DFT results

With r2SCAN-D4/SMD//B3LYP-D4, we obtain for the aqueous cleavage of the In-O bond of In(OH)2(H2O)-OIn(OH)2(H2O) (a cluster model of In2O3) by HF (3 further explicit waters, etchant at 1 mol/L, an alternative to the lowest path found, a path on which the metal first binds the new group) (remark: this method missed its lab check; the metal has fewer neighbors than in many solids, so may react far more easily than its film; the metal may hold too few waters; ωB97M-V's barriers on metals are below measured ones; forms with a further bridge, which can be much lower, were left out) a Gibbs energy barrier at 25 °C (largest rise from the reactants or any minimum reached first) of 63.3 kJ/mol. Calculations on the reaction SiH4(g) → SiH3* + H* (dissociative adsorption) at the two atoms of one dimer (bare Si and bare Si) on clean silicon (001) 2×1 surface with one gallium atom just beneath the site (lateral cell area of 2.36 nm²) with RPBE//r2SCAN+rVV10 (remark: r2SCAN+rVV10 missed its lab check on barriers) yield an activation barrier (from the adsorbed state) of 0.35 eV, a transition-state energy (relative to the separated reactants) of 0.37 eV and a reverse barrier of 2.02 eV. With r2SCAN+rVV10//rev-vdW-DF2, we obtain for BCl$_{2}$* → BCl* + Cl* on Ir(111) (remark: not checked against measurements) a reaction energy (each species adsorbed separately) of -0.86 eV. Calculations on the gas-phase dissociative ionization e⁻ + SiCpMe3 → SiCpMe2⁺ + CH3 + 2 e⁻ with r2SCAN-D4//ωB97X-D3(BJ) (remark: not checked against measurements) yield a thermochemical threshold energy at 0 K of 9.10 eV. Calculations on Cl on C's site next to interstitial H in 4H-SiC (P63mc) (in its lowest form at each charge) with DFT-HSE06 (remark: not checked against measurements) yield a transition level above valence band (+2/+1) of 2.24 eV, a pressure coefficient of the transition level's height above the valence band (+2/+1) of 7 meV/GPa and a pressure coefficient of the transition level's depth below the conduction band (+2/+1) of -5 meV/GPa. Calculations on monoclinic (P21/c) HfO$_{2}$ where La and Ti occupy 12.5% and 6.25% of the cation sites and compensating vacancies occupy 3.12% of the O sites (cell and ions relaxed to zero stress, single Hf$_{26}$La$_{4}$Ti$_{2}$O$_{62}$ SQS cell) with DFT-r2SCAN (remark: not checked against measurements) yield a theoretical band gap (counting any defect levels) of 3.3 eV. Calculations on an In atom (bonded to 5 O; to 6 O without the defect; 2.54 Å from the defect) at an O vacancy (charge +2; the missing O was bonded to 1 In, 1 Ga and 1 Zn; nearest metals Zn at 2.1 Å, In at 2.5 Å, Ga at 3.0 Å, Ga at 3.1 Å and Ga at 3.5 Å) in non-crystalline InGaZnO$_{4}$ formed by cooling at 270 kelvin per picosecond with DFT-r2SCAN (remark: such values missed their lab check, which had only other elements; a learned potential made the glass) yield a quadrupole coupling C_Q of ¹¹⁵In of 300 MHz and a field-gradient asymmetry η of 0.37. Calculations on SnRhZr (P$\bar{6}$2c) (at the r2SCAN equilibrium geometry) with r2SCAN + SOC + Boltzmann transport with a constant mean free path (remark: not checked against measurements) yield a transverse orbital magnetoresistance Δρ/ρ (averaged over three axes, with field times mean free path at 100 T nm) of 1.1 %, a transverse orbital magnetoresistance Δρ/ρ (averaged over three axes, with field times mean free path at 1000 T nm) of 48 %, a longitudinal orbital magnetoresistance Δρ/ρ (averaged over three axes, with field times mean free path at 100 T nm) of 0.69 % and a longitudinal orbital magnetoresistance Δρ/ρ (averaged over three axes, with field times mean free path at 1000 T nm) of 29 %. Calculations on NH$_{2}$NH adsorbed on the Ru(0001) surface with 1.3 preadsorbed EtCp ligands per nm² (lateral cell area: 1.59 nm²) with optB88-vdW//rev-vdW-DF2 (remark: the same calculation in rev-vdW-DF2 missed its lab check on clean surfaces; the clean surface's cell may differ in width) yield a change in adsorption energy from the clean surface (positive if weaker) of 0.22 eV. Calculations on a surface Hf atom (bonded to 6 O, and to Cl of the adsorbate; 1.6 Å below the adsorbate-free surface's top heavy atom; one of 3 alike) beside reacted SiCl4 (split into Cl3Si (on Hf and O) and Cl (on Hf)) on surface-hydroxylated m-HfO$_{2}$($\bar{1}$11) (2.3 OH_t and 2.3 OH_br per nm²) (coverage 0.76 × 10¹⁴ cm⁻²) with HSE06 ΔSCF on r2SCAN+rVV10 geometries (remark: its lab check passed, but had no case like this; its calibration, in a metal, may not carry over; other products may be lower; less sure for a transition metal in a compound) yield a core-level Hf 4f7/2 binding energy (from the vacuum level of the adsorbate-free surface, calibrated to one measured line) of 21.66 eV. Calculations on F occupying the oxygen site in amorphous 2:1:1 In-Ga-Zn oxide (E$_{F}$ − E$_{CBM}$ = 0, vs. ½F$_{2}$ and ½O$_{2}$) with HISS (remark: a learned potential made the glass; not checked against measurements; the sites that gave a value needn't be typical; some sites trap no further electrons; some of its traps are shallow in r2SCAN, and may ionise in a larger cell) yield a standard deviation over sites of the formation energy (charge -1) of 1 eV. With r2SCAN+rVV10, we obtain for AlN in the flat-layer P6_3/mmc-type hexagonal structure (planarity imposed), with Ca on 8.33% and Ti on 8.33% of cation sites (cell and ions relaxed to zero stress, single Al$_{40}$Ca$_{4}$Ti$_{4}$N$_{48}$ SQS cell) a mean Bader charge of Al of 2.52 e, a mean Bader charge of Ca of 1.38 e, a mean Bader charge of Ti of 2.07 e and a mean Bader charge of N of -2.38 e. With ωB97X-D3(BJ), we obtain for gaseous MoO2Cl(NH2) (name: amidochlorodioxomolybdenum) a largest N-Mo-O angle of 109 degrees and a O-Mo-O angle of 110 degrees. With r2SCAN+rVV10, we obtain for the reaction O-H* + Ta(NMe2)5 → O-Ta(NMe2)4* + HNMe2 (Ta(NMe2)5 = pentakis(dimethylamido)tantalum) on a-Al$_{2}$O$_{3}$ with an OH site density of 7.2 sites/nm² (slab cell with a surface area of 1.11 nm²) (remark: one patch of a glass that a learned potential made; other bonds change too; the slab has a lower form) a length of the new Ta-O bond in the product of 1.88 Å. Calculations on gaseous SnH3(CF3) (name: trihydrido(trifluoromethyl)tin) with ωB97M-V//ωB97X-D3(BJ) yield a Sn 5p share of the extra electron's orbital in the relaxed anion of 40 %, a H 1s share of the extra electron's orbital in the relaxed anion of 18 %, a Sn 5s share of the extra electron's orbital in the relaxed anion of 16 %, a C 2s share of the extra electron's orbital in the relaxed anion of 9 %, a C 2p share of the extra electron's orbital in the relaxed anion of 6 % and a F 2p share of the extra electron's orbital in the relaxed anion of 4 %. With r2SCAN+rVV10, we obtain for m-phase ZrO$_{2}$ (P21/c) with a germanium content of 6.25% of all cations (film constrained in plane to the (111) net of the polar phase, biaxially strained by 0%, own lowest-energy orientation, alloy modeled by one Zr$_{30}$Ge$_{2}$O$_{64}$ SQS) (remark: the monoclinic phase is strongly distorted) a mean Born effective charge of Ge of 4.42 e, a mean Born effective charge of Zr of 5.34 e and a mean Born effective charge of O of -2.64 e. With RPBE, we obtain for S at the asymmetric 52.2° grain boundary (3 -4 0)/(2 -11 10) (Σ75) in CsCl-type NiAl (lowest arrangement found, 3.25 solute atoms per nm²) (remark: not checked against measurements; the solute changed the boundary's structure) a segregation energy from its most stable site in bulk NiAl (negative if bound) (mean per solute atom) of -4.01 eV. With harmonic transition-state theory on rev-vdW-DF2, we obtain for Nb(CH$_{3}$)$_{3}$* → Nb(CH$_{3}$)$_{2}$* + CH$_{3}$* on Si-terminated NbSi$_{2}$(10$\bar{1}$2) (remark: this method missed its lab check on barriers; a bond is so stretched that an adsorbate may be little more than its pieces; an earlier saddle may be higher; only an estimate, as no saddle converged) a log10 of the backward rate constant in s⁻¹ (300 °C, per site at unit coverages) of 5.1. With RPBE//rev-vdW-DF2, we obtain for Co(CO) adsorbed on the mixed cobalt/silicon-terminated (100) face of CoSi already covered with 8.5 SiCl species per square nanometer (lateral cell area: 1.17 nm²) (remark: the same calculation in rev-vdW-DF2 missed its lab check on clean surfaces; the layer rearranges into a higher form than its reference, and a lower one may exist; the search may have missed a lower arrangement of the layer) a formation energy (against Co(s), CH4(g), H2O(g) and H2(g)) of 1.80 eV and a change in adsorption energy from the clean surface (positive if weaker) of -0.17 eV. Calculations on a C atom (in C6H18N3Sn; bonded to 3 H and N; one of 6 alike) of reacted Sn(NMe2)4 (split into C6H18N3Sn (on Si) and C2H6N (on Si)) on Si(100)-(2×1), with one H on each dimer atom (coverage 0.85 per nm²) with PBEsol ΔSCF on r2SCAN+rVV10 geometries (remark: its lab check passed, but had no case like this; other products may be lower) yield a core-level C 1s binding energy (from the vacuum level of the adsorbate-free surface, calibrated to one measured line) of 290.05 eV. Calculations on In at the Zn position in ZnO (defects of charge +1 at 1 × 10²⁰ cm⁻³, no scattering by free electrons or holes) with PBEsol (partly with r2SCAN force constants) + T-matrix and Boltzmann transport (remark: the same calculation in r2SCAN missed its lab check on dopants that give free carriers; the defect's scattering is probably a little low; the longest shear waves are probably too slow) yield a mean phonon-defect scattering rate (0.5 THz) of 0.020 ns⁻¹ and a mean phonon-defect scattering rate (1 THz) of 0.36 ns⁻¹. Calculations on the gas-phase dissociative electron attachment e⁻ + RuO2(OH)2 → RuO2(OH) + OH⁻ with ωB97M-V//ωB97X-D3(BJ) (remark: not checked against measurements) yield a thermochemical threshold energy at 0 K of 1.00 eV. Calculations on atomic Mg incorporated interstitially in silicon-rich a-SiN:H ([H] = 13 at.%) (E$_{F}$ − E$_{VBM}$ = E$_{g}$/2) with DD-PBE0 on r2SCAN geometries (remark: not checked against measurements; the glass is a bond-switching model; no lower charge was tried) yield a most stable charge state of 0.00 e. Calculations on CuCa (P2$_{1}$/m) (after r2SCAN structural relaxation, unit cell with b < a < c) with LAK + Boltzmann transport with a constant mean free path (remark: the same calculation in r2SCAN missed its lab check; so anisotropic that a polycrystal's value can lie far from the mean) yield an ordinary weak-field Hall coefficient at 295 K (negative if electron-like) (averaged over directions) of -3.81 ×10⁻¹⁰ m³/C.